{"formula": "diamond (carbon)", "case": "H–S defect pair (H_i–S_C), M_tot = 1 μ_B at q = 0, M_tot = 0 μ_B at q = -1", "xc": "HISS", "remark": "such values missed their lab check", "Franck–Condon relaxation energy in charge state 0 after a vertical transition from charge state -1 [eV]": 0.38, "mean number of phonons emitted (Huang–Rhys factor) on relaxing in charge state 0 from the charge -1 geometry": 5.5, "effective mode energy in charge state 0, one-dimensional 0/-1 configuration coordinate [meV]": 69, "Franck–Condon relaxation energy in charge state -1 after a vertical transition from charge state 0 [eV]": 0.29, "mean number of phonons emitted (Huang–Rhys factor) on relaxing in charge state -1 from the charge 0 geometry": 4.5, "effective mode energy in charge state -1, one-dimensional 0/-1 configuration coordinate [meV]": 64}
{"formula": "anatase TiO2", "sg": "I41/amd", "case": "N on O's site, net spin 0 μB at charge +7 and 1 μB at charge +6", "xc": "HSE06", "remark": "it has rearranged away from the named sites; the same atoms are lower as another defect; one charge is never the lowest (negative U); an unsure charge correction; from an extrapolated curve; such values missed their lab check", "Franck–Condon relaxation energy in charge state +6 after a vertical transition from charge state +7 [eV]": 1.77}
{"formula": "m-zirconia", "case": "substitutional Sc impurity at the Zr site (Sc_Zr), M_tot = 1 μ_B at q = 0, M_tot = 0 μ_B at q = -1", "xc": "HSE06", "remark": "the same atoms are lower as another defect; from an extrapolated curve; such values missed their lab check", "Franck–Condon relaxation energy in charge state 0 after a vertical transition from charge state -1 [eV]": 1.09, "mean number of phonons emitted (Huang–Rhys factor) on relaxing in charge state 0 from the charge -1 geometry": 27}
{"formula": "alpha-quartz silica", "sg": "P3221, trigonal", "case": "Ge–Al defect pair (Ge_Si–Al_Si), total magnetic moment 2 μB for q = +1 and 1 μB for q = 0, metastable configuration at q = +1", "xc": "r²SCAN", "remark": "the pair isn't bound at some charges; one charge would lose its carrier to a band; depends on the cell's size; from an extrapolated curve; such values missed their lab check", "Franck–Condon relaxation energy in charge state +1 after a vertical transition from charge state 0 [eV]": 0.37, "mean number of phonons emitted (Huang–Rhys factor) on relaxing in charge state +1 from the charge 0 geometry": 4.3}
{"formula": "alpha-gallium nitride", "case": "Ga–P defect pair (Ga_i–P_N), total magnetic moment 0 μB for q = +3 and 1 μB for q = +2, metastable configuration at q = +2", "xc": "DD-r²SCAN", "remark": "one charge is never the lowest (negative U); such values missed their lab check", "Franck–Condon relaxation energy in charge state +3 after a vertical transition from charge state +2 [eV]": 0.74, "mean number of phonons emitted (Huang–Rhys factor) on relaxing in charge state +3 from the charge +2 geometry": 19, "effective mode energy in charge state +3, one-dimensional +3/+2 configuration coordinate [meV]": 35, "Franck–Condon relaxation energy in charge state +2 after a vertical transition from charge state +3 [eV]": 0.65, "mean number of phonons emitted (Huang–Rhys factor) on relaxing in charge state +2 from the charge +3 geometry": 17, "effective mode energy in charge state +2, one-dimensional +3/+2 configuration coordinate [meV]": 33}
{"formula": "alpha-alumina", "sg": "R-3c, rhombohedral", "case": "substitutional Te impurity at the O site (Te_O), M_tot = 0 μ_B at q = +6, M_tot = 1 μ_B at q = +5", "xc": "r²SCAN", "remark": "it has rearranged away from the named sites; the same atoms are lower as another defect; an unsure charge correction; such values missed their lab check", "Franck–Condon relaxation energy in charge state +6 after a vertical transition from charge state +5 [eV]": 1.33, "mean number of phonons emitted (Huang–Rhys factor) on relaxing in charge state +6 from the charge +5 geometry": 35, "effective mode energy in charge state +6, one-dimensional +6/+5 configuration coordinate [meV]": 30, "Franck–Condon relaxation energy in charge state +5 after a vertical transition from charge state +6 [eV]": 1.87, "mean number of phonons emitted (Huang–Rhys factor) on relaxing in charge state +5 from the charge +6 geometry": 56, "effective mode energy in charge state +5, one-dimensional +6/+5 configuration coordinate [meV]": 28}
{"formula": "zinc-blende GeSi", "sg": "F-43m, cubic", "case": "substitutional Au impurity at the Si site (Au_Si)", "xc": "r²SCAN with HSE06 band edges", "remark": "unreliable, as a larger cell changes the relaxation energy greatly", "Franck-Condon shift d_FC for capture of a hole by a center of charge -1 [eV]": 0.15}
{"formula": "h-boron nitride", "sg": "P63/mmc, hexagonal", "case": "N-on-B antisite (N_B), M_tot = 1 μ_B at q = +1, M_tot = 0 μ_B at q = 0", "xc": "DD-r²SCAN", "remark": "such values missed their lab check", "Franck–Condon relaxation energy in charge state +1 after a vertical transition from charge state 0 [eV]": 1.11, "mean number of phonons emitted (Huang–Rhys factor) on relaxing in charge state +1 from the charge 0 geometry": 30, "effective mode energy in charge state +1, one-dimensional +1/0 configuration coordinate [meV]": 33, "Franck–Condon relaxation energy in charge state 0 after a vertical transition from charge state +1 [eV]": 0.95, "mean number of phonons emitted (Huang–Rhys factor) on relaxing in charge state 0 from the charge +1 geometry": 12, "effective mode energy in charge state 0, one-dimensional +1/0 configuration coordinate [meV]": 72}
{"formula": "zinc-blende gallium arsenide", "case": "substitutional Au impurity at the Ga site (Au_Ga), M_tot = 2 μ_B at q = 0, M_tot = 1 μ_B at q = -1", "xc": "r²SCAN", "remark": "the spin is unsure; such values missed their lab check", "Franck–Condon relaxation energy in charge state 0 after a vertical transition from charge state -1 [eV]": 0.08, "mean number of phonons emitted (Huang–Rhys factor) on relaxing in charge state 0 from the charge -1 geometry": 6.9, "effective mode energy in charge state 0, one-dimensional 0/-1 configuration coordinate [meV]": 11, "Franck–Condon relaxation energy in charge state -1 after a vertical transition from charge state 0 [eV]": 0.09, "mean number of phonons emitted (Huang–Rhys factor) on relaxing in charge state -1 from the charge 0 geometry": 7.2, "effective mode energy in charge state -1, one-dimensional 0/-1 configuration coordinate [meV]": 11}
{"formula": "m-hafnium oxide", "case": "F–Ba defect pair (F_O–Ba_Hf), O sublattice position coordinated by 3 Hf atoms, mean separation 2.08 Å, total spin magnetization 1 μB (charge state -2), 0 μB (charge state -3)", "xc": "r²SCAN", "remark": "it has rearranged away from the named sites; one charge is never the lowest (negative U); one charge would lose its carrier to a band; such values missed their lab check", "Franck–Condon relaxation energy in charge state -2 after a vertical transition from charge state -3 [eV]": 0.79, "mean number of phonons emitted (Huang–Rhys factor) on relaxing in charge state -2 from the charge -3 geometry": 21, "effective mode energy in charge state -2, one-dimensional -2/-3 configuration coordinate [meV]": 28, "Franck–Condon relaxation energy in charge state -3 after a vertical transition from charge state -2 [eV]": 0.65, "mean number of phonons emitted (Huang–Rhys factor) on relaxing in charge state -3 from the charge -2 geometry": 17, "effective mode energy in charge state -3, one-dimensional -2/-3 configuration coordinate [meV]": 28}
{"formula": "A-type lanthanum oxide", "case": "substitutional Ti impurity at the La site (Ti_La), M_tot = 0 μ_B at q = +1, M_tot = 1 μ_B at q = 0", "xc": "HSE06", "remark": "such values missed their lab check", "Franck–Condon relaxation energy in charge state +1 after a vertical transition from charge state 0 [eV]": 1.49, "mean number of phonons emitted (Huang–Rhys factor) on relaxing in charge state +1 from the charge 0 geometry": 34, "effective mode energy in charge state +1, one-dimensional +1/0 configuration coordinate [meV]": 40, "effective mode energy in charge state 0, one-dimensional +1/0 configuration coordinate [meV]": 35}
{"formula": "β-gallium oxide", "case": "vacancy–Li defect pair (V_O–Li_Ga), Ga site with 4 O neighbours at a mean 1.84 Å and O site with 3 Ga neighbours at a mean 1.91 Å, magnetic moment 1 μ_B at q = +1 and 0 μ_B at q = 0", "xc": "DD-r²SCAN", "remark": "such values missed their lab check", "Franck–Condon relaxation energy in charge state +1 after a vertical transition from charge state 0 [eV]": 1.30, "mean number of phonons emitted (Huang–Rhys factor) on relaxing in charge state +1 from the charge 0 geometry": 32, "effective mode energy in charge state +1, one-dimensional +1/0 configuration coordinate [meV]": 36, "Franck–Condon relaxation energy in charge state 0 after a vertical transition from charge state +1 [eV]": 1.46, "mean number of phonons emitted (Huang–Rhys factor) on relaxing in charge state 0 from the charge +1 geometry": 32, "effective mode energy in charge state 0, one-dimensional +1/0 configuration coordinate [meV]": 41}
{"formula": "zinc-blende aluminum arsenide", "sg": "F-43m, cubic", "case": "Al-on-As antisite (Al_As), M_tot = 3 μ_B at q = +1, M_tot = 2 μ_B at q = 0", "xc": "DD-r²SCAN", "remark": "such values missed their lab check", "Franck–Condon relaxation energy in charge state +1 after a vertical transition from charge state 0 [eV]": 0.29, "mean number of phonons emitted (Huang–Rhys factor) on relaxing in charge state +1 from the charge 0 geometry": 12, "effective mode energy in charge state +1, one-dimensional +1/0 configuration coordinate [meV]": 22, "Franck–Condon relaxation energy in charge state 0 after a vertical transition from charge state +1 [eV]": 0.32, "mean number of phonons emitted (Huang–Rhys factor) on relaxing in charge state 0 from the charge +1 geometry": 12, "effective mode energy in charge state 0, one-dimensional +1/0 configuration coordinate [meV]": 25}
{"formula": "zinc-blende indium phosphide", "case": "In self-interstitial (In_i), M_tot = 1 μ_B at q = +2, M_tot = 0 μ_B at q = +1", "xc": "HSE06", "remark": "such values missed their lab check", "Franck–Condon relaxation energy in charge state +2 after a vertical transition from charge state +1 [eV]": 0.21, "mean number of phonons emitted (Huang–Rhys factor) on relaxing in charge state +2 from the charge +1 geometry": 8.4, "effective mode energy in charge state +2, one-dimensional +2/+1 configuration coordinate [meV]": 23, "Franck–Condon relaxation energy in charge state +1 after a vertical transition from charge state +2 [eV]": 0.18, "mean number of phonons emitted (Huang–Rhys factor) on relaxing in charge state +1 from the charge +2 geometry": 7.5, "effective mode energy in charge state +1, one-dimensional +2/+1 configuration coordinate [meV]": 23}
{"formula": "4H-SiC", "sg": "P63mc", "case": "vanadium (V, which isn't a vacancy) on Si's site next to a vacancy of C, on the hexagonal site of C and the quasi-cubic site of Si, net spin 1 μB at charge +2 and 2 μB at charge +1, in a metastable form at charge +1", "xc": "HSE06", "remark": "such values missed their lab check", "Franck–Condon relaxation energy in charge state +2 after a vertical transition from charge state +1 [eV]": 0.36, "mean number of phonons emitted (Huang–Rhys factor) on relaxing in charge state +2 from the charge +1 geometry": 6.3, "effective mode energy in charge state +2, one-dimensional +2/+1 configuration coordinate [meV]": 49, "Franck–Condon relaxation energy in charge state +1 after a vertical transition from charge state +2 [eV]": 0.39, "mean number of phonons emitted (Huang–Rhys factor) on relaxing in charge state +1 from the charge +2 geometry": 6.8, "effective mode energy in charge state +1, one-dimensional +2/+1 configuration coordinate [meV]": 49}
{"formula": "zinc telluride", "sg": "F-43m, cubic", "case": "Te vacancy (V_Te), M_tot = 0 μ_B at q = +2, M_tot = 1 μ_B at q = +1", "xc": "r²SCAN", "remark": "one charge is never the lowest (negative U); such values missed their lab check", "Franck–Condon relaxation energy in charge state +2 after a vertical transition from charge state +1 [eV]": 0.91, "Franck–Condon relaxation energy in charge state +1 after a vertical transition from charge state +2 [eV]": 0.55}
{"formula": "diamond cubic silicon", "sg": "Fd-3m, cubic", "case": "Ni–Ga defect pair (Ni_i–Ga_Si), M_tot = 1 μ_B at q = 0, M_tot = 0 μ_B at q = -1", "xc": "HSE06", "remark": "such values missed their lab check", "Franck–Condon relaxation energy in charge state 0 after a vertical transition from charge state -1 [eV]": 0.11, "mean number of phonons emitted (Huang–Rhys factor) on relaxing in charge state 0 from the charge -1 geometry": 7.4, "effective mode energy in charge state 0, one-dimensional 0/-1 configuration coordinate [meV]": 15, "Franck–Condon relaxation energy in charge state -1 after a vertical transition from charge state 0 [eV]": 0.11, "mean number of phonons emitted (Huang–Rhys factor) on relaxing in charge state -1 from the charge 0 geometry": 7.3, "effective mode energy in charge state -1, one-dimensional 0/-1 configuration coordinate [meV]": 15}
{"formula": "rutile germanium dioxide", "case": "substitutional W impurity at the Ge site (W_Ge), M_tot = 1 μ_B at q = +1, M_tot = 2 μ_B at q = 0", "xc": "r²SCAN", "remark": "one charge would lose its carrier to a band; such values missed their lab check", "Franck–Condon relaxation energy in charge state +1 after a vertical transition from charge state 0 [eV]": 0.78, "mean number of phonons emitted (Huang–Rhys factor) on relaxing in charge state +1 from the charge 0 geometry": 9.6, "effective mode energy in charge state +1, one-dimensional +1/0 configuration coordinate [meV]": 77, "effective mode energy in charge state 0, one-dimensional +1/0 configuration coordinate [meV]": 75, "free-to-bound emission linewidth at 0 K (hole capture in charge state 0) [eV]": 0.60}
{"formula": "bixbyite yttrium oxide", "case": "substitutional Bi impurity at the Y site (Bi_Y), Y sublattice position coordinated by 6 O atoms, mean separation 2.28 Å, total spin magnetization 1 μB (charge state -1), 0 μB (charge state -2), metastable state of the -1 defect", "xc": "r²SCAN", "remark": "one charge is never the lowest (negative U); such values missed their lab check", "Franck–Condon relaxation energy in charge state -1 after a vertical transition from charge state -2 [eV]": 1.06, "mean number of phonons emitted (Huang–Rhys factor) on relaxing in charge state -1 from the charge -2 geometry": 43, "effective mode energy in charge state -1, one-dimensional -1/-2 configuration coordinate [meV]": 20, "Franck–Condon relaxation energy in charge state -2 after a vertical transition from charge state -1 [eV]": 1.14, "mean number of phonons emitted (Huang–Rhys factor) on relaxing in charge state -2 from the charge -1 geometry": 45, "effective mode energy in charge state -2, one-dimensional -1/-2 configuration coordinate [meV]": 21}
{"formula": "Al7InN8", "sg": "Cm, monoclinic", "case": "O at an interstitial site (O_i), ordered phase of the alloy", "xc": "DD-RSH-CAM", "remark": "a lower state may be missing; this method missed its lab check on levels", "reorganisation energy λ for electron capture by a centre of charge +1 [eV]": 1.30, "average phonon energy for electron capture in charge state +1 [meV]": 87, "Huang–Rhys factor S (lower bound, electron capture, q = +1)": 15.0, "classical nonradiative multiphonon (NMP) barrier for electron capture in charge state +1 [eV]": 0.97}
{"formula": "2H-WSe2", "sg": "P63/mmc", "case": "P on Se's site, net spin 1 μB at charge 0 and 0 μB at charge -1", "xc": "HSE06", "remark": "such values missed their lab check", "Franck–Condon relaxation energy in charge state 0 after a vertical transition from charge state -1 [eV]": 0.02, "mean number of phonons emitted (Huang–Rhys factor) on relaxing in charge state 0 from the charge -1 geometry": 1.7, "effective mode energy in charge state 0, one-dimensional 0/-1 configuration coordinate [meV]": 13, "Franck–Condon relaxation energy in charge state -1 after a vertical transition from charge state 0 [eV]": 0.04, "mean number of phonons emitted (Huang–Rhys factor) on relaxing in charge state -1 from the charge 0 geometry": 2.2, "effective mode energy in charge state -1, one-dimensional 0/-1 configuration coordinate [meV]": 17}
{"formula": "wurtzite zinc oxide", "sg": "P63mc, hexagonal", "case": "substitutional C impurity at the O site (C_O), M_tot = 0 μ_B at q = +4, M_tot = 1 μ_B at q = +3", "xc": "HISS", "remark": "the same atoms are lower as another defect; one charge is never the lowest (negative U); an unsure charge correction; such values missed their lab check", "Franck–Condon relaxation energy in charge state +4 after a vertical transition from charge state +3 [eV]": 1.36, "mean number of phonons emitted (Huang–Rhys factor) on relaxing in charge state +4 from the charge +3 geometry": 72, "effective mode energy in charge state +4, one-dimensional +4/+3 configuration coordinate [meV]": 17, "effective mode energy in charge state +3, one-dimensional +4/+3 configuration coordinate [meV]": 17, "free-to-bound emission linewidth at 0 K (hole capture in charge state +3) [eV]": 0.41}
{"formula": "rhombohedral lanthanum aluminate", "sg": "R-3c, rhombohedral", "case": "substitutional Mg impurity at the Al site (Mg_Al), M_tot = 1 μ_B at q = 0, M_tot = 0 μ_B at q = -1", "xc": "HISS", "remark": "from an extrapolated curve; such values missed their lab check", "Franck–Condon relaxation energy in charge state 0 after a vertical transition from charge state -1 [eV]": 1.02, "mean number of phonons emitted (Huang–Rhys factor) on relaxing in charge state 0 from the charge -1 geometry": 27}
{"formula": "beta-silicon nitride", "sg": "P63/m, hexagonal", "case": "Hf–C defect pair (Hf_Si–C_Si), total magnetic moment 1 μB for q = +1 and 0 μB for q = 0, metastable configuration at q = +1", "xc": "DD-r²SCAN", "remark": "from an extrapolated curve; such values missed their lab check", "Franck–Condon relaxation energy in charge state +1 after a vertical transition from charge state 0 [eV]": 0.89, "mean number of phonons emitted (Huang–Rhys factor) on relaxing in charge state +1 from the charge 0 geometry": 23}
{"formula": "HZO", "sg": "Pc, monoclinic", "case": "H–Ta defect pair (H_i–Ta_Hf), M_tot = 0 μ_B at q = -2, M_tot = 1 μ_B at q = -3", "xc": "HSE06", "remark": "such values missed their lab check", "Franck–Condon relaxation energy in charge state -2 after a vertical transition from charge state -3 [eV]": 0.79, "mean number of phonons emitted (Huang–Rhys factor) on relaxing in charge state -2 from the charge -3 geometry": 20, "effective mode energy in charge state -2, one-dimensional -2/-3 configuration coordinate [meV]": 30, "Franck–Condon relaxation energy in charge state -3 after a vertical transition from charge state -2 [eV]": 0.71, "mean number of phonons emitted (Huang–Rhys factor) on relaxing in charge state -3 from the charge -2 geometry": 18, "effective mode energy in charge state -3, one-dimensional -2/-3 configuration coordinate [meV]": 29}
{"formula": "cuprite cuprous oxide", "case": "substitutional Zn impurity at the Cu site (Zn_Cu), M_tot = 0 μ_B at q = +1, M_tot = 1 μ_B at q = 0", "xc": "r²SCAN", "remark": "such values missed their lab check", "Franck–Condon relaxation energy in charge state +1 after a vertical transition from charge state 0 [eV]": 0.15, "Franck–Condon relaxation energy in charge state 0 after a vertical transition from charge state +1 [eV]": 0.13}
{"formula": "rock-salt magnesium oxide", "case": "substitutional Tc impurity at the Mg site (Tc_Mg), M_tot = 2 μ_B at q = +1, M_tot = 1 μ_B at q = 0", "xc": "DD-r²SCAN", "remark": "such values missed their lab check", "Franck–Condon relaxation energy in charge state +1 after a vertical transition from charge state 0 [eV]": 1.28, "mean number of phonons emitted (Huang–Rhys factor) on relaxing in charge state +1 from the charge 0 geometry": 16, "effective mode energy in charge state +1, one-dimensional +1/0 configuration coordinate [meV]": 79, "Franck–Condon relaxation energy in charge state 0 after a vertical transition from charge state +1 [eV]": 1.28, "mean number of phonons emitted (Huang–Rhys factor) on relaxing in charge state 0 from the charge +1 geometry": 16, "effective mode energy in charge state 0, one-dimensional +1/0 configuration coordinate [meV]": 78}
{"formula": "cubic Sc2O3", "sg": "Ia-3", "case": "vacancy of Sc, on the Sc site with 6 O neighbours at a mean 2.12 Å, net spin 0 μB at charge -1 and 1 μB at charge -2, in a metastable form at charge -2", "xc": "HISS", "remark": "one charge is never the lowest (negative U); a lower electronic state was found; such values missed their lab check", "Franck–Condon relaxation energy in charge state -1 after a vertical transition from charge state -2 [eV]": 3.46, "Franck–Condon relaxation energy in charge state -2 after a vertical transition from charge state -1 [eV]": 4.43}
{"formula": "hafnium silicate", "sg": "I41/amd, tetragonal", "case": "Si-on-Hf antisite (Si_Hf), M_tot = 1 μ_B at q = -1, M_tot = 0 μ_B at q = -2", "xc": "HSE06", "remark": "such values missed their lab check", "Franck–Condon relaxation energy in charge state -1 after a vertical transition from charge state -2 [eV]": 1.63, "mean number of phonons emitted (Huang–Rhys factor) on relaxing in charge state -1 from the charge -2 geometry": 30, "effective mode energy in charge state -1, one-dimensional -1/-2 configuration coordinate [meV]": 50, "Franck–Condon relaxation energy in charge state -2 after a vertical transition from charge state -1 [eV]": 1.51, "mean number of phonons emitted (Huang–Rhys factor) on relaxing in charge state -2 from the charge -1 geometry": 35, "effective mode energy in charge state -2, one-dimensional -1/-2 configuration coordinate [meV]": 38}
{"formula": "wurtzite aluminum nitride", "case": "substitutional Mn impurity at the Al site (Mn_Al), M_tot = 2 μ_B at q = +2, M_tot = 3 μ_B at q = +1", "xc": "HISS", "remark": "such values missed their lab check", "Franck–Condon relaxation energy in charge state +2 after a vertical transition from charge state +1 [eV]": 0.78, "mean number of phonons emitted (Huang–Rhys factor) on relaxing in charge state +2 from the charge +1 geometry": 10, "effective mode energy in charge state +2, one-dimensional +2/+1 configuration coordinate [meV]": 68, "Franck–Condon relaxation energy in charge state +1 after a vertical transition from charge state +2 [eV]": 0.96, "mean number of phonons emitted (Huang–Rhys factor) on relaxing in charge state +1 from the charge +2 geometry": 13, "effective mode energy in charge state +1, one-dimensional +2/+1 configuration coordinate [meV]": 68}
{"formula": "zinc-blende gallium phosphide", "sg": "F-43m, cubic", "case": "substitutional Ni impurity at the Ga site (Ni_Ga), M_tot = 3 μ_B at q = 0, M_tot = 2 μ_B at q = -1", "xc": "HISS", "remark": "such values missed their lab check", "Franck–Condon relaxation energy in charge state 0 after a vertical transition from charge state -1 [eV]": 0.18, "mean number of phonons emitted (Huang–Rhys factor) on relaxing in charge state 0 from the charge -1 geometry": 8.5, "effective mode energy in charge state 0, one-dimensional 0/-1 configuration coordinate [meV]": 19, "Franck–Condon relaxation energy in charge state -1 after a vertical transition from charge state 0 [eV]": 0.15, "mean number of phonons emitted (Huang–Rhys factor) on relaxing in charge state -1 from the charge 0 geometry": 6.7, "effective mode energy in charge state -1, one-dimensional 0/-1 configuration coordinate [meV]": 20}